{"compound": "Co2 In9 La1", "space_group": "P6/mmm, #191", "method": "DFT-r2SCAN", "mean Bader charge (La) [e]": 1.39, "mean Bader charge (Co) [e]": -0.51, "mean Bader charge (In) [e]": -0.04}
{"compound": "Cu1 Mn1 Ni1 Zn1", "space_group": "F-43m, #216", "method": "DFT-r2SCAN", "wavelength (dip in reflectance) [nm]": 420, "reflectance (dip in reflectance) [%]": 43}
{"compound": "CuAl2Cr3Se8", "space_group": "R3m", "method": "DFT-r2SCAN", "electrons per atom (filled shells, Cu 3d)": 9.7, "band centre from the valence band top (filled shells, Cu 3d) [eV]": -1.70, "electrons per atom (filled shells, Al 3p)": 1.7, "electrons per atom (filled shells, Cr 3d)": 4.7, "band centre from the valence band top (filled shells, Cr 3d) [eV]": -2.33, "electrons per atom (filled shells, Se 4p)": 4.7}
{"compound": "Cu1 O1 S1 Sc1", "space_group": "P4/nmm, #129", "method": "r²SCAN shifted to the HSE06 gap", "refractive index at long wavelengths": 2.67, "electronic permittivity": 7.14, "refractive index at 589 nm": 2.88, "birefringence at long wavelengths": 0.064, "birefringence at 589 nm": 0.082, "onset of direct absorption at 1 per μm [eV]": 2.70}